DFT results

When LaCuAuGa$_2$ [Imm2, No. 44] is calculated with r2SCAN, the imaginary part of the interband dielectric function at 0.5 eV is 59, the imaginary part of the interband dielectric function at 0.75 eV is 51, the imaginary part of the interband dielectric function at 1 eV is 35, the imaginary part of the interband dielectric function at 1.25 eV is 30, the imaginary part of the interband dielectric function at 1.5 eV is 28 and the imaginary part of the interband dielectric function at 2 eV is 15.
When Sc$_2$Mg$_3$Al$_2$ [Cmmm, No. 65] is calculated with r2SCAN, the imaginary part of the interband dielectric function at 3 eV is 8.0 and the imaginary part of the interband dielectric function at 5 eV is 6.9.
We ran r2SCAN on BaPdO$_2$ [P4/mmm, No. 123] and found that its imaginary part of the interband dielectric function at 3 eV is 3.1 and its imaginary part of the interband dielectric function at 5 eV is 3.9.
We ran r2SCAN on Zr$_3$Al [Pmmn, No. 59] and found that its imaginary part of the interband dielectric function at 0.5 eV is 80, its imaginary part of the interband dielectric function at 0.75 eV is 56, its imaginary part of the interband dielectric function at 1 eV is 44, its imaginary part of the interband dielectric function at 1.25 eV is 39, its imaginary part of the interband dielectric function at 1.5 eV is 29 and its imaginary part of the interband dielectric function at 2 eV is 26.
When BaSrSb$_2$ [Cm, No. 8] is calculated with r²SCAN+rVV10, the imaginary part of the interband dielectric function at 0.5 eV is 1.2, the imaginary part of the interband dielectric function at 0.75 eV is 1.8, the imaginary part of the interband dielectric function at 1 eV is 5.8, the imaginary part of the interband dielectric function at 1.25 eV is 6.1, the imaginary part of the interband dielectric function at 1.5 eV is 4.9 and the imaginary part of the interband dielectric function at 2 eV is 6.9.
When ZnSi$_2$P$_3$ [Imm2, No. 44] is calculated with r2SCAN, the imaginary part of the interband dielectric function at 0.5 eV is 2.1, the imaginary part of the interband dielectric function at 0.75 eV is 0.81, the imaginary part of the interband dielectric function at 1 eV is 1.4, the imaginary part of the interband dielectric function at 1.25 eV is 0.68, the imaginary part of the interband dielectric function at 1.5 eV is 0.46 and the imaginary part of the interband dielectric function at 2 eV is 2.4.
We ran r2SCAN on Sr$_2$PtGa$_7$ [P$\bar{4}$m2, No. 115] and found that its imaginary part of the interband dielectric function at 3 eV is 14 and its imaginary part of the interband dielectric function at 5 eV is 6.6.
When CaFeRhC$_2$ [I$\bar{4}$m2, No. 119] is calculated with r2SCAN, the imaginary part of the interband dielectric function at 3 eV is 8.9 and the imaginary part of the interband dielectric function at 5 eV is 8.5.
We ran r2SCAN on CeRuAsO [P4/nmm, No. 129] and found that its imaginary part of the interband dielectric function at 3 eV is 8.4 and its imaginary part of the interband dielectric function at 5 eV is 6.8.
We ran r2SCAN on CuSi$_3$P$_4$ [Fmm2, No. 42] and found that its imaginary part of the interband dielectric function at 0.5 eV is 11, its imaginary part of the interband dielectric function at 0.75 eV is 7.0, its imaginary part of the interband dielectric function at 1 eV is 4.4, its imaginary part of the interband dielectric function at 1.25 eV is 3.1, its imaginary part of the interband dielectric function at 1.5 eV is 2.8 and its imaginary part of the interband dielectric function at 2 eV is 2.8.
We ran r2SCAN on ScPdPt [Cmcm] and found that its imaginary part of the interband dielectric function at 0.5 eV is 48, its imaginary part of the interband dielectric function at 0.75 eV is 46, its imaginary part of the interband dielectric function at 1 eV is 31, its imaginary part of the interband dielectric function at 1.25 eV is 24, its imaginary part of the interband dielectric function at 1.5 eV is 19 and its imaginary part of the interband dielectric function at 2 eV is 16.
When BaRhZn$_2$ [R3m, No. 160] is calculated with r2SCAN, the imaginary part of the interband dielectric function at 3 eV is 6.4 and the imaginary part of the interband dielectric function at 5 eV is 3.3.
When Y$_3$TaB$_7$ [Cmcm, No. 63] is calculated with r2SCAN, the imaginary part of the interband dielectric function at 0.5 eV is 46, the imaginary part of the interband dielectric function at 0.75 eV is 24, the imaginary part of the interband dielectric function at 1 eV is 21, the imaginary part of the interband dielectric function at 1.25 eV is 19, the imaginary part of the interband dielectric function at 1.5 eV is 14 and the imaginary part of the interband dielectric function at 2 eV is 12.
We ran r2SCAN on Y$_3$RhPt$_2$ZnSn$_2$ [Amm2, No. 38] and found that its imaginary part of the interband dielectric function at 3 eV is 16 and its imaginary part of the interband dielectric function at 5 eV is 8.5.
We ran r2SCAN on In$_2$Sn$_7$ [P$\bar{3}$1m, No. 162] and found that its imaginary part of the interband dielectric function at 0.5 eV is 153, its imaginary part of the interband dielectric function at 0.75 eV is 74, its imaginary part of the interband dielectric function at 1 eV is 40, its imaginary part of the interband dielectric function at 1.25 eV is 30, its imaginary part of the interband dielectric function at 1.5 eV is 31 and its imaginary part of the interband dielectric function at 2 eV is 25.
We ran r2SCAN on CaScP [I4/mmm, No. 139] and found that its imaginary part of the interband dielectric function at 3 eV is 10 and its imaginary part of the interband dielectric function at 5 eV is 9.6.
When Ca$_2$PtAl$_3$ [R$\bar{3}$m, No. 166] is calculated with r2SCAN, the imaginary part of the interband dielectric function at 0.5 eV is 58, the imaginary part of the interband dielectric function at 0.75 eV is 39, the imaginary part of the interband dielectric function at 1 eV is 36, the imaginary part of the interband dielectric function at 1.25 eV is 32, the imaginary part of the interband dielectric function at 1.5 eV is 26 and the imaginary part of the interband dielectric function at 2 eV is 15.
We ran r2SCAN on YSc$_5$S$_6$ [C2/m, No. 12] and found that its imaginary part of the interband dielectric function at 0.5 eV is 12, its imaginary part of the interband dielectric function at 0.75 eV is 3.9, its imaginary part of the interband dielectric function at 1 eV is 2.2, its imaginary part of the interband dielectric function at 1.25 eV is 1.8, its imaginary part of the interband dielectric function at 1.5 eV is 1.6 and its imaginary part of the interband dielectric function at 2 eV is 1.7.
When HgZnF6 [P-1] is calculated with r2SCAN, the imaginary part of the interband dielectric function at 3 eV is 2.6 and the imaginary part of the interband dielectric function at 5 eV is 1.1.
When MgZrAg2 [Fm-3m] is calculated with r2SCAN, the imaginary part of the interband dielectric function at 0.5 eV is 46, the imaginary part of the interband dielectric function at 0.75 eV is 39, the imaginary part of the interband dielectric function at 1 eV is 31, the imaginary part of the interband dielectric function at 1.25 eV is 26, the imaginary part of the interband dielectric function at 1.5 eV is 17 and the imaginary part of the interband dielectric function at 2 eV is 15.
We ran r2SCAN on Rh4Pt4Sb [I4/mmm] and found that its imaginary part of the interband dielectric function at 0.5 eV is 129, its imaginary part of the interband dielectric function at 0.75 eV is 80, its imaginary part of the interband dielectric function at 1 eV is 50, its imaginary part of the interband dielectric function at 1.25 eV is 35, its imaginary part of the interband dielectric function at 1.5 eV is 29 and its imaginary part of the interband dielectric function at 2 eV is 26.
When ScMg4 [I4/mmm] is calculated with r2SCAN, the imaginary part of the interband dielectric function at 3 eV is 8.3 and the imaginary part of the interband dielectric function at 5 eV is 1.5.
We ran r2SCAN on LaMg$_2$Rh$_2$ [P4/mbm, No. 127] and found that its imaginary part of the interband dielectric function at 3 eV is 17 and its imaginary part of the interband dielectric function at 5 eV is 6.7.
When Mg$_2$PdAg [P4/mmm, No. 123] is calculated with r2SCAN, the imaginary part of the interband dielectric function at 3 eV is 5.8 and the imaginary part of the interband dielectric function at 5 eV is 3.6.
When HfRhGa [P$\bar{6}$2m, No. 189] is calculated with r2SCAN, the imaginary part of the interband dielectric function at 3 eV is 18 and the imaginary part of the interband dielectric function at 5 eV is 12.
We ran r2SCAN on RhTeS [P2$_1$/c, No. 14] and found that its imaginary part of the interband dielectric function at 0.5 eV is 66, its imaginary part of the interband dielectric function at 0.75 eV is 36, its imaginary part of the interband dielectric function at 1 eV is 16, its imaginary part of the interband dielectric function at 1.25 eV is 9.4, its imaginary part of the interband dielectric function at 1.5 eV is 8.1 and its imaginary part of the interband dielectric function at 2 eV is 17.
When HfNi$_4$Si$_2$ [P4$_2$/mnm, No. 136] is calculated with r2SCAN, the imaginary part of the interband dielectric function at 3 eV is 9.5 and the imaginary part of the interband dielectric function at 5 eV is 8.9.
We ran r2SCAN on Ag$_5$HgSbO$_6$ [P$\bar{3}$1c, No. 163] and found that its imaginary part of the interband dielectric function at 0.5 eV is 0.36, its imaginary part of the interband dielectric function at 0.75 eV is 0.55, its imaginary part of the interband dielectric function at 1 eV is 0.66, its imaginary part of the interband dielectric function at 1.25 eV is 1.6, its imaginary part of the interband dielectric function at 1.5 eV is 1.8 and its imaginary part of the interband dielectric function at 2 eV is 2.6.
We ran r2SCAN on SnTaS2 [P63/mmc] and found that its imaginary part of the interband dielectric function at 3 eV is 9.3 and its imaginary part of the interband dielectric function at 5 eV is 9.2.
We ran r²SCAN+rVV10 on Sn$_3$Te$_2$S [Immm, No. 71] and found that its imaginary part of the interband dielectric function at 0.5 eV is 14, its imaginary part of the interband dielectric function at 0.75 eV is 22, its imaginary part of the interband dielectric function at 1 eV is 37, its imaginary part of the interband dielectric function at 1.25 eV is 45, its imaginary part of the interband dielectric function at 1.5 eV is 50 and its imaginary part of the interband dielectric function at 2 eV is 50.
We ran r2SCAN on HfCo$_4$Ga [F$\bar{4}$3m, No. 216] and found that its imaginary part of the interband dielectric function at 0.5 eV is 52, its imaginary part of the interband dielectric function at 0.75 eV is 45, its imaginary part of the interband dielectric function at 1 eV is 46, its imaginary part of the interband dielectric function at 1.25 eV is 39, its imaginary part of the interband dielectric function at 1.5 eV is 35 and its imaginary part of the interband dielectric function at 2 eV is 31.
When Y$_2$MgZn$_4$Ga$_3$ [P$\bar{4}$m2, No. 115] is calculated with r2SCAN, the imaginary part of the interband dielectric function at 0.5 eV is 61, the imaginary part of the interband dielectric function at 0.75 eV is 33, the imaginary part of the interband dielectric function at 1 eV is 25, the imaginary part of the interband dielectric function at 1.25 eV is 21, the imaginary part of the interband dielectric function at 1.5 eV is 25 and the imaginary part of the interband dielectric function at 2 eV is 21.